According to WC, the (100) surface plane of YSc2N3 [Cmcm] (17.1 Å film) has a CBM depth below vacuum of 2.7 eV. At the r2SCAN+SOC level, the (110) surface of La2O [P4/mmm] (7.7 Å film) shows a work function Φ of 2.5 eV. According to PBEsol+SOC, a neutral Sc interstitial in CsScS2 [R-3m] (28-atom cell) (remark: doubtful: the moment doesn't fit the electron count, so bands are partly filled on this k-mesh) has a net μ_spin per cell of 1.47 Bohr magnetons, a highest spin moment of any atom of 0.410 Bohr magnetons and a largest single-atom μ_orb (magnitude) of 0.006 Bohr magnetons. At the DFT-LDA level, the C_i⁰ defect in Mg14YSn [Amm2] (32-atom cell) shows a DOS within ~0.4 eV of E_F of 0.379 states/eV per atom.